Task: estimate the hybrid DFT (HSE06) result for a neutral In-site vacancy (VIn) (site 3 of 3) in Al1 In6 Sb7 (space group I$\bar{4}$m2) (28-site supercell).
Answer: theoretical widest gap near the Fermi level 0.280 eV and theoretical gap between filled and empty levels 0.000 eV

Task: estimate the hybrid DFT (HSE06) result for Se on the I site (SeI) (site 3 of 3) in Br1 Cu1 I3 In1 (space group P1) (1 out of 15).
Answer: theoretical widest gap near the Fermi level 1.485 eV, theoretical gap between filled and empty levels 1.244 eV, net spin moment of the cell 1 μB and largest spin moment on one atom 0.387 μB

Q: What does HSE12 give for ordered Ga$_{1.5}$Al$_{1.5}$N$_2$P (space group P$\bar{4}$m2)?
A: The theoretical widest gap near the Fermi level is 1.615 eV and the theoretical gap between filled and empty levels is 1.615 eV.

Q: What does HSE03 give for a two-dimensional structure of Cl2 O4 Sr1?
A: The theoretical widest gap near the Fermi level is 4.433 eV and the theoretical gap between filled and empty levels is 4.433 eV.